crystal; functional; ρ(300 K) [μΩ cm]
Heusler Co2HfSn; DFT (PBEsol); 27